Simulation summary

compound, case, functional, remark, result
antiparallel-stacked HfSe2 bilayer in the AbC AcB configuration, "under 1 GPa of vertical compressive stress, atomic planes lettered upward, capitals mark anions", rev-vdW-DF2, not checked against measurements, valence band maximum relative to the vacuum above -5.578 eV; conduction band minimum relative to the vacuum above -5.169 eV
antiparallel-stacked SnSe2 bilayer in the AbC AcB configuration, "under 2 GPa of vertical compressive stress, atomic planes lettered upward, capitals mark anions", HSE06 on r2SCAN+rVV10 geometries, not checked against measurements, valence band maximum relative to the vacuum above (at 0.29 of the way from Γ to M) -6.469 eV; share of the valence band maximum on layer 1 from the bottom 58 %; share of the valence band maximum on layer 2 from the bottom 42 %; conduction band minimum relative to the vacuum above (at M) -5.154 eV; share of the conduction band minimum on layer 1 from the bottom 34 %; share of the conduction band minimum on layer 2 from the bottom 66 %
untwisted (0°) InSe bilayer with AbbA BccB interlayer registry, "under 1 GPa of vertical compressive stress, atomic planes lettered upward, capitals mark anions", optB86b-vdW, not checked against measurements, valence band maximum relative to the vacuum above -5.756 eV; conduction band minimum relative to the vacuum above -4.794 eV
4 ML WS2 film with layer sequence (AbA)(BcB)(CaC)(AcA), "stacking notation starts at the bottom, capitals mark anions", rev-vdW-DF2, not checked against measurements, valence band maximum relative to the vacuum above -5.415 eV; conduction band minimum relative to the vacuum above -4.302 eV
vdW heterojunction of 1L SnS2 on 1L GaS with antiparallel AbbA-BaC stacking order, "stacking listed bottom to top, anions in uppercase, layers strained to a common in-plane lattice constant", DFT (LDA), not checked against measurements, valence band maximum relative to the vacuum above -6.284 eV; conduction band minimum relative to the vacuum above -5.378 eV
3-layer WSe2 with AbA CaC AcA stacking, "stacking notation starts at the bottom, capitals mark anions", rev-vdW-DF2 with spin-orbit coupling, not checked against measurements, valence band maximum relative to the vacuum above (at K) -5.032 eV; share of the valence band maximum on layer 1 from the bottom 99 %; share of the valence band maximum on layer 2 from the bottom 1 %; share of the valence band maximum on layer 3 from the bottom 0.00 %; conduction band minimum relative to the vacuum above (at 0.56 of the way from Γ to K) -4.038 eV; share of the conduction band minimum on layer 1 from the bottom 24 %
"a stack of MoS2, WS2 and MoS2 (bottom to top) in AbA CaC AbA stacking", "sites lettered from the bottom, anions in capitals, strained to a common lattice", DFT (LDA), not checked against measurements, valence band maximum relative to the vacuum above -5.472 eV; conduction band minimum relative to the vacuum above -4.459 eV
ML GeS (structure type: SnS), relaxed from an initially polar configuration at a biaxial strain of +4%, DFT (LDA), not checked against measurements, valence band maximum relative to the vacuum above -5.282 eV; conduction band minimum relative to the vacuum above -3.711 eV
AbA CaC AbA CaC AbA-stacked 5-layer MoS2, "stacking notation starts at the bottom, capitals mark anions", optB86b-vdW, not checked against measurements, valence band maximum relative to the vacuum above -5.524 eV; conduction band minimum relative to the vacuum above -4.545 eV
bilayer of H-WSTe (Te-W-S from the bottom) on WSe2 in AbA BcB stacking, "stacking listed bottom to top, anions in uppercase, layers strained to a common in-plane lattice constant", DFT (LDA), not checked against measurements, valence band maximum relative to the vacuum above -6.038 eV; conduction band minimum relative to the vacuum above -5.086 eV
single-layer ZrSe2 stacked on single-layer GaSe in the parallel AbbA BcA arrangement, "stacking listed bottom to top, anions in uppercase, layers strained to a common in-plane lattice constant", rev-vdW-DF2, not checked against measurements, valence band maximum relative to the vacuum above -5.786 eV; conduction band minimum relative to the vacuum above -5.356 eV
5-layer stack of BN in Ab Bc Cb Ac Ca stacking, "stacking notation starts at the bottom, capitals mark anions", DFT (LDA), not checked against measurements, valence band maximum relative to the vacuum above -6.134 eV; conduction band minimum relative to the vacuum above -2.165 eV
an SnS-type monolayer of GeSe, "at +4% biaxial strain, relaxed from a polar start", r2SCAN+rVV10, not checked against measurements, valence band maximum relative to the vacuum above (at Γ) -5.313 eV; conduction band minimum relative to the vacuum above (at 0.76 of the way from Γ to X) -3.482 eV
"a stack of α-In2Se3-type In2S3 (fourfold side down), α-In2Se3-type In2S3 (fourfold side down) and α-In2Se3-type In2S3 (fourfold side up) (bottom to top) in AbBcA BaAcB AcBbA stacking", "sites lettered from the bottom, anions in capitals", r2SCAN+rVV10, "not checked against measurements; rough, as the gap is nearly or fully closed", valence band maximum relative to the vacuum above (at 0.39 of the way from Γ to K) -5.634 eV; share of the valence band maximum on layer 1 from the bottom 0.00 %; share of the valence band maximum on layer 2 from the bottom 52 %; share of the valence band maximum on layer 3 from the bottom 48 %; conduction band minimum relative to the vacuum above (at Γ) -5.569 eV; share of the conduction band minimum on layer 1 from the bottom 94 %
a parallel bilayer of MoSe2 in AbA BcB stacking, "at -2% biaxial strain, sites lettered from the bottom, anions in capitals", rev-vdW-DF2 with spin-orbit coupling, not checked against measurements, valence band maximum relative to the vacuum above (at K) -5.353 eV; share of the valence band maximum on layer 1 from the bottom 1 %; share of the valence band maximum on layer 2 from the bottom 99 %; conduction band minimum relative to the vacuum above (at 0.55 of the way from Γ to K) -4.224 eV; share of the conduction band minimum on layer 1 from the bottom 57 %; share of the conduction band minimum on layer 2 from the bottom 43 %
two-layer vdW heterostructure stacked AbA BcB with WSe2 beneath WSSe (Se-W-S from the bottom), "stacking listed bottom to top, anions in uppercase, layers strained to a common in-plane lattice constant", DFT (LDA), not checked against measurements, valence band maximum relative to the vacuum above -5.882 eV; conduction band minimum relative to the vacuum above -4.603 eV
an antiparallel bilayer of Bi2Se3 on InSe in AbbA BaCbA stacking, "sites lettered from the bottom, anions in capitals, strained to a common lattice", DFT (LDA), not checked against measurements, valence band maximum relative to the vacuum above -5.720 eV; conduction band minimum relative to the vacuum above -5.071 eV
an antiparallel bilayer of SnSe2 on HfSe2 in AbC BaC stacking, "sites lettered from the bottom, anions in capitals, strained to a common lattice", rev-vdW-DF2 with spin-orbit coupling, not checked against measurements, valence band maximum relative to the vacuum above (at Γ) -5.682 eV; share of the valence band maximum on layer 1 from the bottom 97 %; share of the valence band maximum on layer 2 from the bottom 3 %; conduction band minimum relative to the vacuum above (at M) -5.401 eV; share of the conduction band minimum on layer 1 from the bottom 32 %; share of the conduction band minimum on layer 2 from the bottom 68 %
an antiparallel bilayer of SnS2 on ZrS2 in AbC AcB stacking, "sites lettered from the bottom, anions in capitals, strained to a common lattice", r2SCAN+rVV10, not checked against measurements, valence band maximum relative to the vacuum above (at Γ) -6.772 eV; share of the valence band maximum on layer 1 from the bottom 99 %; share of the valence band maximum on layer 2 from the bottom 1 %; conduction band minimum relative to the vacuum above (at M) -5.274 eV; share of the conduction band minimum on layer 1 from the bottom 99 %; share of the conduction band minimum on layer 2 from the bottom 1 %
AbBcA BaCcB structure of bilayer α-In2Se3 with octahedral sides in and tetrahedral sides out, "stacking notation starts at the bottom, capitals mark anions", rev-vdW-DF2, "not checked against measurements; a layer's own planes slip at some shifts, so it may keep its form only by symmetry", valence band maximum relative to the vacuum above -5.242 eV; conduction band minimum relative to the vacuum above -4.754 eV
SnS-type monolayer SnS, relaxed from an initially polar configuration at a biaxial strain of -2%, r2SCAN+rVV10, not checked against measurements, valence band maximum relative to the vacuum above (at 0.74 of the way from Γ to X) -4.823 eV; conduction band minimum relative to the vacuum above (at Γ) -3.138 eV
ML SnSe (structure type: SnS), relaxed from an initially polar configuration at a biaxial strain of +2%, r2SCAN+rVV10, not checked against measurements, valence band maximum relative to the vacuum above (at 0.78 of the way from Γ to X) -4.860 eV; conduction band minimum relative to the vacuum above (at 0.80 of the way from Γ to X) -3.280 eV
a bilayer of WSSe (S-W-Se from the bottom) on MoSe2 in AbA CbC stacking, "sites lettered from the bottom, anions in capitals, strained to a common lattice", HSE06 on r2SCAN+rVV10 geometries, not checked against measurements, valence band maximum relative to the vacuum above (at Γ) -4.951 eV; share of the valence band maximum on layer 1 from the bottom 50 %; share of the valence band maximum on layer 2 from the bottom 50 %; conduction band minimum relative to the vacuum above (at K) -3.447 eV; share of the conduction band minimum on layer 1 from the bottom 0.00 %; share of the conduction band minimum on layer 2 from the bottom 100 %
vdW heterojunction of 1L PtS2 on 1L GaS with antiparallel AbbA-BaC stacking order, "stacking listed bottom to top, anions in uppercase, layers strained to a common in-plane lattice constant", optB86b-vdW, not checked against measurements, valence band maximum relative to the vacuum above -6.207 eV; conduction band minimum relative to the vacuum above -4.755 eV
"stack of α-In2Se3-type Ga2Se3 (fourfold side up), α-In2Se3-type Ga2Se3 (fourfold side down) and α-In2Se3-type Ga2Se3 (fourfold side up) (bottom to top) in AcBbA BcCaB CbAaC stacking", "stacking notation starts at the bottom, capitals mark anions", DFT (LDA), not checked against measurements, valence band maximum relative to the vacuum above -4.876 eV; conduction band minimum relative to the vacuum above -4.180 eV
bilayer of WSSe (S-W-Se from the bottom) in AbA BcB stacking, "stacking notation starts at the bottom, capitals mark anions", HSE06 on r2SCAN+rVV10 geometries, not checked against measurements, valence band maximum relative to the vacuum above (at Γ) -4.716 eV; share of the valence band maximum on layer 1 from the bottom 81 %; share of the valence band maximum on layer 2 from the bottom 19 %; conduction band minimum relative to the vacuum above (at K) -3.264 eV; share of the conduction band minimum on layer 1 from the bottom 0.00 %; share of the conduction band minimum on layer 2 from the bottom 100 %
monolayer H-WSTe (Te-W-S from bottom to top) on monolayer MoSe2 with AbA CaC stacking, "stacking listed bottom to top, anions in uppercase, layers strained to a common in-plane lattice constant", r2SCAN+rVV10, not checked against measurements, valence band maximum relative to the vacuum above (at Γ) -5.943 eV; share of the valence band maximum on layer 1 from the bottom 2 %; share of the valence band maximum on layer 2 from the bottom 98 %; conduction band minimum relative to the vacuum above (at K) -5.401 eV; share of the conduction band minimum on layer 1 from the bottom 100 %; share of the conduction band minimum on layer 2 from the bottom 0.00 %
a bilayer of MoSSe (S-Mo-Se from the bottom) on MoSe2 in AbA BaB stacking, "sites lettered from the bottom, anions in capitals, strained to a common lattice", rev-vdW-DF2 with spin-orbit coupling, not checked against measurements, valence band maximum relative to the vacuum above (at K) -4.770 eV; share of the valence band maximum on layer 1 from the bottom 100 %; share of the valence band maximum on layer 2 from the bottom 0.00 %; conduction band minimum relative to the vacuum above (at K) -4.005 eV; share of the conduction band minimum on layer 1 from the bottom 0.00 %; share of the conduction band minimum on layer 2 from the bottom 100 %
heterostructure of monolayer MoS2 on polar monolayer CuGaP2Se6, "1×1 polar layer strained to the 2×2 MoS2 lattice, with its polarization and copper side toward the overlayer", r2SCAN+rVV10, not checked against measurements, valence band maximum relative to the vacuum above (at Γ in the supercell's folded zone) -5.774 eV; share of the valence band maximum on layer 1 from the bottom 99 %; share of the valence band maximum on layer 2 from the bottom 1 %; conduction band minimum relative to the vacuum above (at Γ in the supercell's folded zone) -4.461 eV; share of the conduction band minimum on layer 1 from the bottom 96 %; share of the conduction band minimum on layer 2 from the bottom 4 %
bilayer of α-In2Se3-type Ga2S3 (fourfold side up) on α-In2Se3-type Ga2S3 (fourfold side down) in AbBcA CaBbC stacking, "stacking notation starts at the bottom, capitals mark anions", optB86b-vdW, not checked against measurements, valence band maximum relative to the vacuum above -5.473 eV; conduction band minimum relative to the vacuum above -3.881 eV
heterostructure of monolayer SnSe2 on polar monolayer CuInP2Se6, "polar layer strained into a √3×√3 on 1×1 coincidence cell at 30° rotation, with both its copper side and its dipole facing SnSe2", r2SCAN+rVV10, not checked against measurements, valence band maximum relative to the vacuum above (at K in the supercell's folded zone) -5.947 eV; share of the valence band maximum on layer 1 from the bottom 99 %; share of the valence band maximum on layer 2 from the bottom 1 %; conduction band minimum relative to the vacuum above (at M in the supercell's folded zone) -5.198 eV; share of the conduction band minimum on layer 1 from the bottom 6 %; share of the conduction band minimum on layer 2 from the bottom 94 %
bilayer of WSSe (Se-W-S from the bottom) on MoSSe (S-Mo-Se from the bottom) in AbA BaB stacking, "stacking listed bottom to top, anions in uppercase, layers strained to a common in-plane lattice constant", rev-vdW-DF2 with spin-orbit coupling, not checked against measurements, valence band maximum relative to the vacuum above (at K) -5.798 eV; share of the valence band maximum on layer 1 from the bottom 3 %; share of the valence band maximum on layer 2 from the bottom 97 %; conduction band minimum relative to the vacuum above (at 0.55 of the way from Γ to K) -4.687 eV; share of the conduction band minimum on layer 1 from the bottom 62 %; share of the conduction band minimum on layer 2 from the bottom 38 %